Calculated properties

Within PBE, O substituting for N in Ti2InN (space group P63/mmc) (1 in 8) (remark: doubtful: it includes the strain energy of another functional's geometry) is found to have a substitution energy of -0.69 eV.
Within PBE, nickel substituting for palladium in Pt3Pd2 (space group C2/m, No. 12) (1 of 12 replaced) (remark: doubtful: it includes the strain energy of another functional's geometry) is found to have a substitution energy of 0.02 eV.
Within r2SCAN+rVV10, Se substituting for Cl in CaCl2 (space group R-3m) (1 in 32) (remark: doubtful: it includes the strain energy of another functional's geometry) is found to have a substitution energy of 3.75 eV.
Within PET-OMAD-S (machine-learned potential), gold substituting for silver in Mg2PdAg (space group Cmmm, No. 65) ((110)-oriented, in-plane biaxial strain of +1.2%, 1 of 8 sites doped) is found to have a substitution energy of -0.74 eV.